orthorhombic ordered AlP₀.₂₅As₀.₇₅ in Pmm2 by r2SCAN → aggregate shear-wave velocity VS 3.715 km/s, elastic-constant Debye temperature TD 437.0 K
rhombohedral Br₃Cl₃CoCr in R3 by LDA → magnetic moment per atom 0.37 μB per atom